Ni₅B₂ (C2/c), Se interstitial | r²SCAN (remark: with the framework broken) | Se–host binding energy for a single guest atom: -2.23 eV
ordered PbZr₀.₅Ti₀.₅O₃ (P4mm), Se interstitial | r²SCAN | Se–host binding energy for a single guest atom: -3.62 eV | volume occupied by a single inserted Se atom: 22.0 Å3 | change in total cell magnetisation on addition of one selenium atom: 0.00 Bohr magnetons
Hf₄CO (P2₁/c), Se interstitial | r²SCAN | Se–host binding energy for a single guest atom: -0.32 eV | volume occupied by a single inserted Se atom: 17.9 Å3 | change in total cell magnetisation on addition of one selenium atom: 0.00 Bohr magnetons
Co₂FeB (Pnma), Se interstitial | r²SCAN (remark: with one B atom pushed out of its site, with the framework broken) | Se–host binding energy for a single guest atom: -3.68 eV
MgMo₂O₇ (magnesium dimolybdate) (P2₁/c), Se interstitial | r²SCAN | Se–host binding energy for a single guest atom: -1.58 eV | volume occupied by a single inserted Se atom: 15.5 Å3 | change in total cell magnetisation on addition of one selenium atom: 0.00 Bohr magnetons
Ni₂Ti₄P₃ (Amm2), Se interstitial | r²SCAN | Se–host binding energy for a single guest atom: -2.92 eV | volume occupied by a single inserted Se atom: 24.2 Å3 | change in total cell magnetisation on addition of one selenium atom: 0.00 Bohr magnetons
Zr₇N₈ (P1̄), Se interstitial | r²SCAN (remark: with the framework broken) | Se–host binding energy for a single guest atom: -2.98 eV
Y2Ru2O7 (Fd-3m), interstitial Se | r²SCAN | Se–host binding energy for a single guest atom: -4.39 eV | volume occupied by a single inserted Se atom: 14.8 Å3 | change in total cell magnetisation on addition of one selenium atom: 2 Bohr magnetons
L12 hafnium trialuminide (Pm3̄m), Se interstitial | r²SCAN (remark: sensitive to the k-mesh, with the framework broken) | Se–host binding energy for a single guest atom: -3.93 eV
ZrGe₂ (zirconium digermanide) (Cmcm), Se interstitial | r²SCAN (remark: sensitive to the k-mesh, with the framework broken) | Se–host binding energy for a single guest atom: -4.52 eV
ordered Hg₀.₅Cd₀.₅Te (P4̄m2), Se interstitial | r²SCAN+rVV10 | Se–host binding energy for a single guest atom: -0.97 eV | volume occupied by a single inserted Se atom: 11.3 Å3 | change in total cell magnetisation on addition of one selenium atom: 0.00 Bohr magnetons
Nb₅ZrC₄ (C2/m), Se interstitial | r²SCAN | Se–host binding energy for a single guest atom: -1.15 eV | volume occupied by a single inserted Se atom: 16.2 Å3 | change in total cell magnetisation on addition of one selenium atom: 0.00 Bohr magnetons
Ti₃Se (Cmcm), Se self-interstitial | r²SCAN | Se–host binding energy for a single guest atom: 0.06 eV | volume occupied by a single inserted Se atom: 22.5 Å3 | change in total cell magnetisation on addition of one selenium atom: 0.00 Bohr magnetons
In₂Te (P3̄m1), Se interstitial | r²SCAN+rVV10 (remark: with the framework broken) | Se–host binding energy for a single guest atom: -0.17 eV
SrAl2O4 (P63), interstitial Se | r²SCAN | Se–host binding energy for a single guest atom: -2.46 eV | volume occupied by a single inserted Se atom: 9.6 Å3 | change in total cell magnetisation on addition of one selenium atom: 0.00 Bohr magnetons
AlCo₂Si₂ (P3̄m1), Se interstitial | r²SCAN (remark: with one Al atom pushed out of its site, with the framework broken) | Se–host binding energy for a single guest atom: -3.40 eV